DFT results

Within DFT-PBEsol, BaPbTa2Se6 (space group P4/mmm) (remark: doubtful) is found to have a near-Fermi-level density of states (DOS, window half-width ≈ 0.2 eV) of 0.379 states/eV per atom.
PtRhV2 (space group Cmmm) was studied in DFT-PBEsol, where its near-Fermi-level density of states (DOS, window half-width ≈ 0.2 eV) equals 0.905 states/eV per atom, its mean Fermi speed equals 4.051 10⁵ m/s, its VRH shear modulus G equals 134.1 GPa, its polycrystalline Young's modulus (Hill) equals 343.7 GPa, its Voigt-Reuss-Hill Poisson ratio ν_VRH equals 0.282 and its longitudinal wave speed c_L in a polycrystal equals 6.003 km/s.
CoPd5 (space group R32) was studied in DFT (LDA), where its near-Fermi-level density of states (DOS, window half-width ≈ 0.2 eV) equals 1.354 states/eV per atom, its spin polarization P close to the Fermi level equals -58.82 % and its largest on-site spin moment equals 2.065 μ_B.
Within DFT-HSE06, Fe2PdB2 (space group P4/mbm) is found to have a near-Fermi-level density of states (DOS, window half-width ≈ 0.2 eV) of 0.351 states/eV per atom, a spin polarization P close to the Fermi level of -53.84 % and a largest on-site spin moment of 2.874 μ_B.
Within WC, Ir3Pd5 (space group P4/mmm) is found to have a near-Fermi-level density of states (DOS, window half-width ≈ 0.2 eV) of 1.615 states/eV per atom.
CsCl-type InRh (space group Pm-3m) (biaxially strained by +3% in the (001) plane) was studied in WC, where its near-Fermi-level density of states (DOS, window half-width ≈ 0.2 eV) equals 0.538 states/eV per atom, its mean Fermi speed equals 4.223 10⁵ m/s and its average in-plane stress (tensile positive) equals 4.840 GPa.
Within HLE17, tetragonal RuTa is found to have a near-Fermi-level density of states (DOS, window half-width ≈ 0.2 eV) of 1.192 states/eV per atom and a mean Fermi speed of 4.385 10⁵ m/s.
Ni3FeTi4 (space group P4/mmm) was studied in TM, where its near-Fermi-level density of states (DOS, window half-width ≈ 0.2 eV) equals 1.158 states/eV per atom.
Within LAK, Zr6PtAl2 (space group P-62m) is found to have a near-Fermi-level density of states (DOS, window half-width ≈ 0.2 eV) of 0.921 states/eV per atom.
Co4Pt3 (space group I4/mmm) was studied in DFT-PBEsol, where its near-Fermi-level density of states (DOS, window half-width ≈ 0.2 eV) equals 0.974 states/eV per atom, its spin polarization P close to the Fermi level equals -51.98 % and its largest on-site spin moment equals 1.843 μ_B.
La2AgO3H (space group Immm) was studied in DFT-HSE06, where its near-Fermi-level density of states (DOS, window half-width ≈ 0.2 eV) equals 0.075 states/eV per atom.
Within r2SCAN+rVV10, MoZr2Mg (space group P4/mmm) (+0.75% uniaxial deformation along [001]) is found to have a near-Fermi-level density of states (DOS, window half-width ≈ 0.2 eV) of 0.895 states/eV per atom, a mean Fermi speed of 3.360 10⁵ m/s, an elastic strain energy of 0.180 meV/atom and a tension-positive uniaxial stress of 0.413 GPa.
TaW2Sn (space group Ama2) was studied in AM05, where its near-Fermi-level density of states (DOS, window half-width ≈ 0.2 eV) equals 0.459 states/eV per atom.
Gd2NBi (space group P4/nmm) was studied in DFT-PBEsol, where its near-Fermi-level density of states (DOS, window half-width ≈ 0.2 eV) equals 0.102 states/eV per atom, its spin polarization P close to the Fermi level equals 60.20 %, its VRH shear modulus G equals 33.24 GPa, its polycrystalline Young's modulus (Hill) equals 86.46 GPa, its elastic stiffness constant C11 equals 126.5 GPa and its elastic stiffness constant C12 equals 90.87 GPa.
Within DFT (LDA), Ir3Ru (space group Pm-3m) is found to have a near-Fermi-level density of states (DOS, window half-width ≈ 0.2 eV) of 0.941 states/eV per atom and a mean Fermi speed of 6.683 10⁵ m/s.
Ti2TaSn (space group P42/mmc) (+2% biaxial strain in the (001) plane) was studied in DFT-r2SCAN, where its near-Fermi-level density of states (DOS, window half-width ≈ 0.2 eV) equals 1.565 states/eV per atom, its elastic strain energy equals 11.72 meV/atom and its average in-plane stress (tensile positive) equals 4.903 GPa.